{"formula": "GeO₂/Ge(110) interface", "case": "mean line of the regular Ge atoms inside the Ge in a stack", "xc": "PBEsol on HSE06 geometries", "remark": "one small model of the interface", "atom-to-atom standard deviation σ of the Ge 2p chemical shift (initial state) [eV]": 0.03}